Simulation summary

formula & case & functional & remark & result \\
\hline
a shorted capacitor of wurtzite Al0.67Sc0.33N (0001) on Mo(110) and under Al(111) & 8 cation planes thick, ordered alloy with zigzag chains of the rarer cation, bcc Mo and fcc Al strained to fit the film, abrupt single-domain model & TASK on r²SCAN+rVV10 geometries & not checked against measurements; an electrode reconstructed & shift in the average of the top and bottom electron barriers on switching the polarization from down to up -0.15 eV \\
ferroelectric o-phase (Pca21) ZrO2 (001) layer between two grounded Ti-terminated TiN (111) contacts & 8 cation planes thick, rock-salt TiN strained to fit the film, abrupt single-domain model, polarization counted from cubic fluorite, with 1/2 O added and 1/2 H added for each outermost cation at its top interface & PBEsol on r²SCAN+rVV10 geometries & not checked against measurements; a band edge is near the Fermi level in r2SCAN+rVV10, so carriers may spill into the film; electrons in the film probably pin an interface's barrier & shift in the average of the top and bottom electron barriers on switching the polarization from down to up 0.20 eV \\
ferroelectric o-phase (Pca21) Hf0.5Zr0.5O2 (001) layer between two grounded Ti-terminated TiN (111) contacts & 8 cation planes thick, ordered alloy, rock-salt TiN strained to fit the film, abrupt single-domain model, polarization counted from cubic fluorite, with 1/2 O added for each outermost cation at its top interface & TASK on r²SCAN+rVV10 geometries & not checked against measurements; electrons in the film probably pin an interface's barrier & shift in the average of the top and bottom electron barriers on switching the polarization from down to up 0.12 eV \\
Pca2_1 Hf0.5Zr0.5O2(111) ferroelectric capacitor with Rh(111) electrodes under short-circuit boundary conditions & 6 cation planes thick, ordered alloy, fcc Rh strained to fit the film, abrupt single-domain model, polarization counted from cubic fluorite, with 1/2 O removed and 1/2 F added for each outermost cation at its top interface & r²SCAN+rVV10 & not checked against measurements & shift in the average of the top and bottom electron barriers on switching the polarization from down to up 0.04 eV; energy of the up-polarized state relative to the down-polarized state 0.04 J m-2; top-electrode voltage needed to cancel the built-in energy bias between the two polarities, to first order -0.06 V \\
MFM capacitor at V = 0 (film: Pca21 ZrO2 (111), both electrodes: Ru (0001)) & 6 cation planes thick, hcp Ru strained to fit the film, abrupt single-domain model, polarization counted from cubic fluorite, with 1 O removed for each outermost cation at its top interface & LDA on r²SCAN+rVV10 geometries & not checked against measurements & shift in the average of the top and bottom electron barriers on switching the polarization from down to up -0.21 eV; energy of the up-polarized state relative to the down-polarized state 0.27 J m-2 \\
Pca2_1 Hf0.5Zr0.5O2(111) ferroelectric capacitor with Pt(111) electrodes under short-circuit boundary conditions & 6 cation planes thick, ordered alloy, fcc Pt strained to fit the film, abrupt single-domain model, polarization counted from cubic fluorite, with La in place of all the outermost cations and 1/2 O removed for each outermost cation at its top interface & r²SCAN+rVV10 & not checked against measurements; an electrode reconstructed & shift in the average of the top and bottom electron barriers on switching the polarization from down to up -0.14 eV; energy of the up-polarized state relative to the down-polarized state -0.09 J m-2; top-electrode voltage needed to cancel the built-in energy bias between the two polarities, to first order 0.15 V \\
MFM capacitor at V = 0 (film: Pca21 Hf0.5Zr0.5O2 (111), both electrodes: Ru (0001)) & 6 cation planes thick, ordered alloy, hcp Ru strained to fit the film, abrupt single-domain model, polarization counted from cubic fluorite, with Ta in place of the metal of the electrode's first plane at its top interface & PBEsol on r²SCAN+rVV10 geometries & not checked against measurements; an electrode reconstructed & shift in the average of the top and bottom electron barriers on switching the polarization from down to up -0.14 eV; energy of the up-polarized state relative to the down-polarized state 0.13 J m-2 \\
(0001)-oriented wurtzite Al0.67Sc0.33N between shorted (110)-oriented molybdenum electrodes & 8 cation planes thick, ordered alloy with zigzag chains of the rarer cation, bcc Mo strained to fit the film, single domain, with Y in place of all the outermost cations at its top interface & TASK on r²SCAN+rVV10 geometries & not checked against measurements; an interface reacted; carriers spilled into the film in r2SCAN+rVV10, so barriers and fields reflect a pinned band edge, not the interface & shift in the average of the top and bottom electron barriers on switching the polarization from down to up 1.01 eV \\
a shorted capacitor of polar (Pca21) HfO2 (111) between Ru(0001) electrodes & 6 cation planes thick, hcp Ru strained to fit the film, abrupt single-domain model, polarization counted from cubic fluorite, with 1 O removed for each outermost cation at its top interface & RPBE on r²SCAN+rVV10 geometries & not checked against measurements & shift in the average of the top and bottom electron barriers on switching the polarization from down to up -0.28 eV; energy of the up-polarized state relative to the down-polarized state 0.24 J m-2 \\
metal-ferroelectric-metal stack of (001)-oriented P4mm PbTiO3 and Al(001) electrodes at zero bias & TiO2-terminated bottom, PbO-terminated top, 16 cation monolayers, fcc Al electrodes strained to match the film, abrupt single-domain supercell & PBEsol on r²SCAN+rVV10 geometries & not checked against measurements; carriers spilled into the film in r2SCAN+rVV10, so barriers and fields reflect a pinned band edge, not the interface; an electrode reconstructed; sensitive to the k-mesh & shift in the average of the top and bottom electron barriers on switching the polarization from down to up 0.20 eV \\
(0001)-oriented wurtzite AlN between shorted (111)-oriented platinum electrodes & 8 cation planes thick, fcc Pt strained to fit the film, abrupt single-domain model, with 1/3 N removed and 1/3 O added for each outermost cation at its top interface & LDA on r²SCAN+rVV10 geometries & not checked against measurements; an electrode reconstructed & shift in the average of the top and bottom electron barriers on switching the polarization from down to up -0.33 eV; energy of the up-polarized state relative to the down-polarized state 0.16 J m-2 \\
a shorted capacitor of polar (Pca21) ZrO2 (001) between Mo(110) electrodes & 8 cation planes thick, bcc Mo strained to fit the film, abrupt single-domain model, polarization counted from cubic fluorite, with 1/2 H added for each outermost cation at its top interface & RPBE on r²SCAN+rVV10 geometries & not checked against measurements & shift in the average of the top and bottom electron barriers on switching the polarization from down to up -0.10 eV; energy of the up-polarized state relative to the down-polarized state -0.12 J m-2 \\